orthorhombic Ir2 O12 Ru1 Si1 Ti2 (space group Cmmm, No. 65); r2SCAN+U; formation energy: -2.12 eV per atom
tetragonal La1 O3 Sr2 (space group I4/mmm, No. 139); r2SCAN meta-GGA; formation energy: -3.00 eV per atom
rhombohedral N4 Ti1 W1 Zn2 (space group R3m, No. 160); r2SCAN meta-GGA; formation energy: -0.70 eV per atom
triclinic Ca1 O6 Pd2 Se1 (space group P$\bar{1}$, No. 2); r2SCAN meta-GGA; formation energy: -1.24 eV per atom
cubic Cu2 Pd1 Rh1 (space group Fm$\bar{3}$m, No. 225); r2SCAN meta-GGA; formation energy: 0.05 eV per atom
monoclinic Cu2 O4 Y1 (space group C2/c, No. 15); r2SCAN meta-GGA; formation energy: -1.91 eV per atom
Mo2ReO8 (space group C2/m); r2SCAN+U; formation energy: -1.83 eV per atom
rhombohedral O3 Pt2 (space group R$\bar{3}$m, No. 166); r2SCAN meta-GGA; formation energy: -0.40 eV per atom
monoclinic Ga2 O7 Si1 Sr2 (space group P2$_1$, No. 4); r2SCAN meta-GGA; formation energy: -2.83 eV per atom
monoclinic Ge1 N4 Zr2 (space group P2/m, No. 10); r2SCAN meta-GGA; formation energy: -1.12 eV per atom
triclinic Fe1 La2 O6 V1 (space group P$\bar{1}$, No. 2); r2SCAN+U; formation energy: -3.03 eV per atom
Zn2Fe7O12 (space group Cm); r2SCAN+U; formation energy: -1.68 eV per atom